{"formula": "Mn at the Al site of the Σ3 (112) symmetric tilt grain boundary about [1-10] in L1₂ Al3Sc", "case": "0.61 solute atoms per nm²", "xc": "DFT-LDA", "magnetic moment of the Mn solute [μB]": 3.17}
{"formula": "manganese replacing aluminum at a Σ5 (210)[001] symmetrical tilt boundary in CsCl-structured NiAl", "case": "2.73 solute atoms per nm²", "xc": "DFT-LDA", "magnetic moment of the Mn solute [μB]": 3.21}
{"formula": "Mn substituting for Si at the (111) twin boundary in MnP-type NiSi", "case": "2.63 solute atoms per nm²", "xc": "DFT-LDA", "remark": "the solute's site lies off the boundary plane; the solute changed the boundary's structure", "magnetic moment of the Mn solute [μB]": 3.30}